We ran DFT (PBEsol) on Au₆GaZn₈ (R3̄) and found that its second-order elastic constant C33 is 177.0 GPa, its second-order elastic constant C44 is 25.82 GPa, its Poisson's ratio (Hill) is 0.392, its longitudinal sound speed in the polycrystalline material is 3.603 km/s, its transverse wave speed c_T in a polycrystalline solid is 1.519 km/s and its Θ_D (elastic) is 199.1 K.

When MgCu2SiS2Te2 (Fmm2) is calculated with DFT-LDA, the computed energy band gap is 0.43 eV.

We ran DFT (r2SCAN) on a substitutional cadmium impurity at the gallium site (site 1 of 2) in AlAs₃Ga₂ (P31m) (substituted fraction x = 1/12) and found that its unit-cell edge length a is 6.948 Å, its cell parameter along the c axis is 6.613 Å, its average of the 4 shortest interatomic distances from the doping site is 2.592 Å and its ΔV_atom/V_atom is 1.088 %.

We ran rev-vdW-DF2 on a 2D sheet of ordered WS₀.₅Te₁.₅ (Pm) (2 ML) (remark: doubtful) and found that its E_vac − E_F is 4.44 eV.